Relaxed structures from a DFT study of interstitial In in InP (F-43m)

They can include metastable forms and reference structures, such as a clean host or a free molecule. Learned potentials proposed many of the starting structures, and made any amorphous part.

A periodic cell (In129P128, charge +1), relaxed in r2SCAN:
257
Lattice="-11.8135 11.8135 11.8135 11.8135 -11.8135 11.8135 11.8135 11.8135 -11.8135" pbc="T T T"
In 11.839 8.866 -8.834
In 8.867 11.838 -8.834
P 7.385 7.384 -7.377
P 13.303 7.378 -7.37
P 10.339 10.338 -7.379
P 7.378 13.303 -7.37
In 5.906 5.906 -5.902
In 11.818 5.906 -5.9
In 8.863 8.863 -5.901
In 5.907 11.818 -5.9
In 11.812 11.812 -5.902
P 7.38 4.432 -4.428
P 13.292 4.429 -4.426
P 19.194 4.431 -4.427
P 4.433 7.379 -4.428
P 10.334 7.379 -4.43
P 7.38 10.334 -4.43
P 13.283 10.326 -4.433
P 4.429 13.291 -4.426
P 10.327 13.282 -4.433
P 4.431 19.193 -4.427
In 5.906 2.954 -2.953
In 11.808 2.96 -2.954
In 17.72 2.957 -2.953
In 2.955 5.906 -2.953
In 8.858 5.906 -2.953
In 14.768 5.906 -2.953
In 5.906 8.858 -2.953
In 11.808 8.852 -2.953
In 2.96 11.808 -2.954
In 8.853 11.808 -2.953
In 5.906 14.768 -2.953
In 2.958 17.719 -2.953
P 1.49 1.489 -1.482
P 7.38 1.478 -1.476
P 13.283 1.486 -1.474
P 19.198 1.483 -1.475
P 4.433 4.432 -1.478
P 10.334 4.433 -1.476
P 16.246 4.431 -1.48
P 1.478 7.379 -1.476
P 7.38 7.379 -1.478
P 13.292 7.383 -1.48
P 4.433 10.334 -1.476
P 10.323 10.323 -1.482
P 1.486 13.282 -1.474
P 7.383 13.291 -1.48
P 4.431 16.246 -1.48
P 1.483 19.198 -1.475
In 0.025 0.025 0.007
In 17.73 0.025 0.02
In 8.863 2.949 -0.006
In 2.96 2.96 -0.003
In 14.774 2.956 -0.007
In 5.906 5.906 -0.005
In 11.818 5.906 -0.007
In 2.95 8.863 -0.006
In 8.853 8.852 -0.003
In 14.763 8.854 0.004
In 5.906 11.818 -0.007
In 11.787 11.787 0.007
In 2.957 14.773 -0.007
In 8.854 14.763 0.004
In 0.025 17.73 0.02
P 1.481 -1.475 1.479
P 13.285 -1.473 1.481
P 19.198 -1.445 1.509
P -1.475 1.48 1.479
P 4.427 1.469 1.467
P 10.339 1.473 1.472
P 16.241 1.486 1.484
P 1.469 4.427 1.467
P 7.385 4.428 1.47
P 13.303 4.434 1.463
P 19.193 4.429 1.475
P 4.428 7.384 1.47
P 10.343 7.385 1.467
P 1.474 10.338 1.472
P 7.386 10.343 1.467
P 13.287 10.331 1.479
P -1.473 13.285 1.481
P 4.435 13.303 1.463
P 10.332 13.287 1.479
P 1.486 16.24 1.484
P -1.444 19.198 1.509
P 4.429 19.193 1.475
In 8.867 -0.027 2.928
In 5.917 2.933 2.928
In 11.839 2.945 2.928
In 2.933 5.916 2.928
In 8.879 5.895 2.928
In 14.774 5.906 2.948
In -0.026 8.866 2.928
In 5.896 8.879 2.928
In 2.946 11.838 2.928
In 5.906 14.773 2.948
In 17.731 -2.934 2.979
In 2.957 -0.002 2.953
In 14.771 0 2.954
In -0.001 2.957 2.953
In 17.72 2.96 2.959
In 11.814 8.855 2.953
In 8.856 11.814 2.952
In 0.001 14.77 2.954
In -2.934 17.73 2.979
In 2.96 17.72 2.959
P 7.38 -4.431 4.432
P 13.283 -4.428 4.44
P 4.427 -1.487 4.423
P 10.339 -1.482 4.428
P 16.241 -1.471 4.44
P 7.385 1.443 4.398
P 1.472 1.471 4.426
P 13.294 1.473 4.428
P -1.487 4.427 4.423
P 4.403 4.403 4.388
P 10.369 4.428 4.398
P 16.243 4.433 4.432
P -4.43 7.379 4.432
P 1.444 7.384 4.397
P 7.41 7.409 4.388
P 13.3 7.385 4.423
P -1.482 10.338 4.428
P 10.341 10.34 4.426
P 4.428 10.369 4.397
P -4.428 13.282 4.44
P 1.474 13.294 4.428
P 7.386 13.299 4.423
P -1.47 16.24 4.44
P 4.433 16.242 4.432
In 8.947 2.866 5.82
In 5.906 5.906 5.756
In 2.866 8.946 5.82
In 5.906 -5.908 5.909
In 11.808 -5.908 5.914
In 2.96 -2.958 5.914
In 8.863 -2.96 5.903
In 14.774 -2.961 5.91
In 5.917 -0.026 5.887
In 11.839 -0.027 5.9
In 2.944 2.944 5.898
In 14.772 2.949 5.903
In -2.957 2.96 5.914
In -5.907 5.906 5.909
In -0.026 5.916 5.887
In 11.839 5.895 5.887
In -2.959 8.863 5.903
In 8.869 8.868 5.898
In 14.77 8.852 5.914
In -5.907 11.807 5.914
In -0.026 11.838 5.9
In 5.896 11.838 5.887
In -2.961 14.773 5.91
In 2.95 14.772 5.903
In 8.853 14.769 5.914
P 7.46 4.353 7.307
P 4.353 7.459 7.307
P 13.292 -7.381 7.383
P 4.433 -4.433 7.387
P 10.334 -4.431 7.387
P 7.385 -1.484 7.382
P 13.303 -1.491 7.389
P 4.403 1.434 7.357
P 10.369 1.443 7.382
P -4.432 4.432 7.387
P 1.434 4.403 7.357
P 13.297 4.428 7.382
P -1.484 7.384 7.382
P 10.379 7.409 7.357
P -4.43 10.334 7.387
P 1.444 10.369 7.382
P 7.41 10.378 7.357
P -7.38 13.291 7.383
P -1.49 13.303 7.389
P 4.428 13.296 7.382
In 8.879 -0.026 8.85
In 11.839 2.933 8.85
In -0.026 8.879 8.85
In 2.933 11.838 8.85
In 11.818 -8.854 8.86
In 8.858 -5.908 8.86
In 5.906 -2.959 8.86
In 11.818 -2.961 8.86
In 2.933 -0.026 8.871
In 5.906 2.802 8.86
In -0.026 2.933 8.871
In -2.958 5.906 8.86
In 2.803 5.906 8.86
In 5.906 5.906 8.86
In 9.01 5.906 8.86
In -5.907 8.858 8.86
In 11.839 8.879 8.871
In 5.906 9.01 8.86
In -8.853 11.818 8.86
In -2.961 11.818 8.86
In 8.88 11.838 8.871
P 10.334 -7.385 10.333
P 7.38 -4.433 10.334
P 4.428 -1.484 10.338
P 10.343 -1.487 10.339
P 1.444 1.443 10.338
P -1.484 4.428 10.338
P -4.432 7.379 10.334
P -7.384 10.334 10.333
P -1.487 10.343 10.339
P 10.369 10.369 10.338
P 7.41 1.434 10.363
P 4.353 4.353 10.414
P 10.378 4.403 10.363
P 1.434 7.409 10.363
P 7.46 7.459 10.413
P 4.403 10.378 10.363
In 8.863 -8.855 11.817
In 5.906 -5.908 11.812
In 11.808 -5.907 11.806
In 8.853 -2.958 11.806
In 5.896 -0.026 11.833
In 11.814 -0.002 11.809
In 8.869 2.944 11.822
In -5.907 5.906 11.812
In -0.026 5.895 11.833
In -8.855 8.863 11.817
In -2.957 8.852 11.806
In 2.944 8.868 11.822
In -5.907 11.808 11.806
In -0.001 11.814 11.809
In 2.866 2.866 11.9
In 8.947 8.946 11.9
In 5.906 5.906 11.964
P 4.433 -4.431 13.288
P 10.323 -4.436 13.277
P 7.386 -1.487 13.297
P 4.428 1.443 13.323
P -4.43 4.433 13.288
P 1.444 4.428 13.323
P 7.41 4.403 13.332
P -1.487 7.385 13.297
P 4.403 7.409 13.332
P -4.435 10.323 13.277
In 8.853 -5.907 14.762
In 5.906 -2.961 14.772
In 2.946 -0.027 14.793
In 8.856 -0.002 14.768
In -0.026 2.945 14.793
In 5.896 2.933 14.792
In -2.961 5.906 14.772
In 2.933 5.895 14.792
In -5.907 8.852 14.762
In -0.001 8.855 14.768
P 1.474 1.473 16.248
P 4.435 -1.491 16.257
P -1.49 4.434 16.257
P 4.428 4.428 16.25
In 0 0 17.725
In 2.95 2.949 17.726
P 1.486 -1.471 19.195
P -1.47 1.486 19.194
